First-principles data

formula & case & functional & remark & initial-state O 1s core-level shift (CLS) from the mean O binding energy in the defect-free film [eV] & initial-state O 1s core-level shift (CLS) from the same atom's binding energy in the pristine structure [eV] \\
\hline
amorphous InGaZnO4 of low density (5.53 g/cm³) & O atom (bonded to 3 In and 1 Zn; 3.67 Å from the defect) at interstitial H (charge -1; as H on metal; nearest metals Zn at 1.7 Å, In at 1.9 Å, Zn at 2.9 Å, In at 2.9 Å and In at 3.4 Å) & r²SCAN & not checked against measurements; a learned potential made the glass; usually not the lowest form at this charge; without the cell's charged background, about 0.2 eV higher per unit of positive charge; with the core hole its sign may differ & -0.02 & -0.27 \\